clean Si(001)-2×1, reaction AsH3(g) → AsH2* + H* (dissociative adsorption; AsH2 goes to the Si atom and H to the Ge atom) at neighbouring atoms of two dimers in one row (bare Si and bare Ge), 2.36 nm² cell / r2SCAN+rVV10 (remark: a state with two lone dangling bonds may have a lower, spin-polarized form) / ZPE contribution to the overall reaction energy, from the separated reactants to the product: 0.06 eV
Si(100)-(2×1):H with one H on each dimer atom, etch step F2(g) → F (on a further Si) + F (on its neighbour Si), with the surface's Si-Si parted (the first reaction of F2 near the Si-Si dimer bond of (*Si)2(*SiH)SiH; doped with As; As in place of a subsurface Si, two bonds from the site), periodic surface cell, 1.18 nm² in area / r2SCAN+rVV10 / ZPE(product) − ZPE(separated reactants): 0.05 eV
W(110) with 3.5 F per nm² on its terrace, etch step *WO + *F → WOF(g) (the W is an adatom, and takes F from the terrace), 1.13 nm² cell / r2SCAN+rVV10 (remark: the open-shell product is less sure) / zero-point correction to the reaction energy to the separated products: -0.05 eV
Ir(111) with 1.0 Br per nm² on its terrace, etch step *IrBr2 + *Br → IrBr3(g) (the Ir is an adatom, and takes Br from the terrace), 1.02 nm² cell / r2SCAN+rVV10 (remark: the open-shell product is less sure) / zero-point correction to the reaction energy to the separated products: -0.03 eV
glassy HfF4, ligand transfer F* + Hhfac → hfac* + HF, which hands hfac to a top Hf atom (originally bonded to 6 F), periodic surface cell, 1.39 nm² in area / r2SCAN+rVV10 (remark: one site of one small amorphous model; the product has a lower form) / ZPE correction to the reaction energy (separated reactants → separated products): -0.11 eV
hydroxylated monoclinic ZrO2(-111), with 4.5 bridging OH per nm², reaction O-H* + ZrCp(NMe2)3 → O-Zr(C5H5)(NMe2)2* + HNMe2 (first ligand exchange), 1.33 nm² cell / r2SCAN+rVV10 / ZPE correction to the reaction energy, separated reactants → separated products: 0.01 eV
Nb(110) with 0.8 F per nm² on its terrace, etch step *NbOF + *F → NbOF2(g) (the Nb is an adatom, and takes F from the terrace), 1.23 nm² cell / r2SCAN+rVV10 (remark: the open-shell product is less sure) / zero-point correction to the reaction energy to the separated products: -0.04 eV
Ru(0001) with 4.0 Cl per nm² on its terrace, etch step *RuCl + *Cl → RuCl2(g) (the Ru is an adatom, and takes Cl from the terrace), 1.01 nm² cell / r2SCAN+rVV10 (remark: the open-shell product is less sure) / zero-point correction to the reaction energy to the separated products: -0.04 eV
otherwise clean Ge(001)-2×1, strained by −1.5% in its plane, reaction BH2* → BH* + H* (decomposition of an adsorbed fragment; the group's H moves to a surface Ge atom that is three or more bonds from its site, and its B atom bonds to a surface Ge atom that is two bonds from its site) at the two atoms of one dimer (Ge-BH2 and Ge-H), 2.48 nm² cell / r2SCAN+rVV10 (remark: a state with two lone dangling bonds may have a lower, spin-polarized form; the surface rearranged as it relaxed) / ΔE_ZPE of the reaction: -0.03 eV
Pt(111), with a quarter layer of O in fcc hollows (2×2), reaction RuCp2 → C10H9Ru* + H* (dissociative adsorption), slab model with a 1.07 nm² lateral cell / r2SCAN+rVV10 (remark: its electronic state is in doubt) / ZPE contribution to the overall reaction energy, from the separated reactants to the product: -0.16 eV
amorphous Si2N2O with NH2, OH and NH surface densities of 1.7, 3.4 and 3.4 nm⁻², respectively, etch step (*NH)2(*O)SiF + HF(g) + NH3(g) → (*NH)(*O)SiF2 + *NH2 + NH3(g) (HF breaking the Si-N back bond, with NH3 as the proton's relay), Si center with initial d(Si–F) = 1.59 Å, d(Si–O) = 1.64 Å and d(Si–N) = 1.69, 1.71 Å, breaking the 1.71 Å bond, cell area 1.18 nm² / r2SCAN+rVV10 (remark: its edge-sharing tetrahedra may be unusually reactive; one patch of a glass that a learned potential made; one site of one small amorphous model; the surface is metastable, as it has a lower form) / ZPE correction to the reaction energy (separated reactants → separated products): 0.11 eV
GaN(11-20) surface without adsorbates, reaction Mg(C5H5)2(g) → MgC5H5* + C5H5* (dissociative adsorption; MgC5H5 goes to the Ga atom and C5H5 to the N atom) at two top atoms that surface each other across a trough (bare Ga and bare N), slab model with a 1.14 nm² lateral cell / r2SCAN+rVV10 (remark: one fragment hasn't reached its own site) / ZPE contribution to the overall reaction energy, from the separated reactants to the product: 0.05 eV